YWN3 (space group Cmcm), neutral W vacancy, 30-atom cell by HSE06 hybrid DFT => calculated HOMO-LUMO gap 0.656 eV, net μ_spin per cell 6 μB, maximum site-projected spin moment 1.153 μB
Hg4Cd2STe5 (space group P3m1) by r2SCAN+rVV10 => calculated HOMO-LUMO gap 0.000 eV
IrN2 (space group P2_1/c), Lu substituting for Ir (LuIr), 1 of 12 replaced by MVS => calculated HOMO-LUMO gap 0.000 eV
Sn3Ge5S3Te5 (space group Pm), Sb substituting for Te (SbTe) (site 2 of 5), dopant: Sb, 10% by HSE06 hybrid DFT => calculated HOMO-LUMO gap 0.000 eV
Al2ZnSeTe3 (space group P1), neutral Se-on-Al antisite defect (SeAl) (site 1 of 2), 35 atoms/cell by HISS => calculated HOMO-LUMO gap 0.898 eV, net μ_spin per cell 1 μB, maximum site-projected spin moment 0.198 μB
Ba5P4 (space group Cmce), Si substituting for P (SiP) (next to 1 P), 1 of 16 replaced by HSE06 hybrid DFT => calculated HOMO-LUMO gap 0.706 eV, net μ_spin per cell 1 μB, maximum site-projected spin moment 0.145 μB
CuTlSe (space group P4/nmm) by r2SCAN+rVV10 => calculated HOMO-LUMO gap 0.087 eV
NbRbCl6 (space group R-3m), S substituting for Cl (SCl), 1 of 24 replaced by DD-r2SCANH => calculated HOMO-LUMO gap 2.865 eV, net μ_spin per cell 1 μB, maximum site-projected spin moment 0.628 μB
Cd5ZnTe6 (space group R3), Sb substituting for Te (site 3 of 4), 1 in 12 by B3LYP => calculated HOMO-LUMO gap 0.000 eV
ordered Ta0.25Nb0.75P (space group P1) by HSE06 hybrid DFT => calculated HOMO-LUMO gap 0.000 eV
Mn2Sr3O7 (space group I4/mmm), neutral Mn-site vacancy (VMn), 48 atoms/cell by BEEF-vdW (remark: not the ground state) => calculated HOMO-LUMO gap 0.000 eV
SnHfPb2O6 (space group R3), Ga substituting for Pb (GaPb) (site 1 of 2), 1 of 6 replaced by vdW-DF-cx => calculated HOMO-LUMO gap 0.330 eV
Sn5Si7 (space group Pmm2), neutral Si-site vacancy (VSi) (site 4 of 7), 24 atoms/cell by PBEsol0 => calculated HOMO-LUMO gap 0.000 eV
PbGe2Br6 (space group R-3m), neutral Br-site vacancy (VBr) (site 1 of 3), 36 atoms/cell by HSE06 hybrid DFT => calculated HOMO-LUMO gap 0.476 eV, net μ_spin per cell 1 μB, maximum site-projected spin moment 0.134 μB
CdAl2SnO6 (space group P-3m1), Bi substituting for Cd, 1 in 4 by DFT (PBEsol) => calculated HOMO-LUMO gap 0.000 eV
MgCN2 (space group R-3m), Sb substituting for C, 1 in 8 by DFT-LDA => calculated HOMO-LUMO gap 0.149 eV
Cd5MgS2Te4 (space group P3m1), P substituting for Te (PTe) (site 3 of 4), 1 of 12 replaced by BEEF-vdW => calculated HOMO-LUMO gap 0.000 eV
Al2Ga4As3Sb3 (space group P3m1), neutral As-site vacancy (VAs) (site 3 of 3), 36 atoms/cell by r2SCAN+rVV10 => calculated HOMO-LUMO gap 0.000 eV
Ba2ZnSn (space group P21/m), Sb substituting for Sn, 1 in 8 by HSE06 hybrid DFT => calculated HOMO-LUMO gap 0.000 eV
CaP2O4H4 (space group C2/c), Cl substituting for O (ClO) (2-fold site), 1 of 16 replaced by DD-RSH-CAM => calculated HOMO-LUMO gap 5.009 eV, net μ_spin per cell 1 μB, maximum site-projected spin moment 0.307 μB
MgBi2O6 (space group P42/mnm), As substituting for Bi, 12.5% As by DFT (PBEsol) => calculated HOMO-LUMO gap 0.000 eV
In2Sc3YN6 (space group C2), neutral Sc-site vacancy (VSc) (site 3 of 3), 36 atoms/cell by DD-RSH-CAM => calculated HOMO-LUMO gap 0.000 eV, net μ_spin per cell 3 μB, maximum site-projected spin moment 0.627 μB
InTiHf2N (space group P4/mmm), neutral O interstitial defect (O_i), 30 atoms/cell by HSE06 hybrid DFT => calculated HOMO-LUMO gap 0.000 eV
Sc3VO6 (space group R-3) by HSE06 hybrid DFT => calculated HOMO-LUMO gap 2.923 eV, maximum site-projected spin moment 1.835 μB